Calculated properties

| crystal | system | functional | remark | result |
|---|---|---|---|---|
| pristine NiSi(010) in the Pnma setting with b as the smallest lattice parameter | B atom (bonded to 3 Cl, and to Si of the surface) of intact adsorbed BCl3, at a coverage of 0.89/nm² | r²SCAN ΔSCF on r²SCAN+rVV10 geometries | its lab check passed, but had no case like this; the thin slab distorts; the surface is metastable, as it has a lower form; at best metastable, as a reacted form is lower | Fermi-referenced B 1s XPS binding energy calibrated to a single measured peak 191.28 eV |
| p(2×2) asymmetric-dimer reconstruction of clean Si(100) | B atom (in C2H6B; bonded to 2 C, and to Si of the surface) of reacted BMe3 (split into C2H6B (on Si) and CH3 (on Si)), at a coverage of 0.85/nm² | PBEsol ΔSCF on r²SCAN+rVV10 geometries | its lab check passed, but had no case like this; other products may be lower; less sure, as electrons probably drifted into a level that the hole pulls down | B 1s binding energy (referenced to the vacuum level of the adsorbate-free surface, calibrated to one measured line) 194.50 eV |
| α-cristobalite SiO2 (101) with silanol number α_OH = 4.9 nm⁻² (single silanols) | B atom (in BClHO; bonded to O and Cl, and to O of the surface) of the adsorbed product of the step O-BCl2* + H2O → O-BCl(OH)* + HCl (earlier: BCl3 binds at O-H and loses Cl as HCl), at a coverage of 0.61/nm² | r²SCAN ΔSCF on r²SCAN+rVV10 geometries | its lab check passed, but had no case like this; the product may have lower forms | B 1s binding energy (referenced to the vacuum level of the adsorbate-free surface, calibrated to one measured line) 199.06 eV |
| amorphous Al2O3 with 7.2 F per nm² | B atom (in BCl2; bonded to 2 Cl, and to O of the surface) of reacted BCl3 (split into BCl2 (on O) and Cl (on Al)), coverage 0.90 per nm² | r²SCAN ΔSCF on r²SCAN+rVV10 geometries | its lab check passed, but had no case like this; one small patch, and a learned potential made the glass; the surface is metastable, as it has a lower form; other products may be lower | B 1s binding energy (referenced to the vacuum level of the adsorbate-free surface, calibrated to one measured line) 199.26 eV |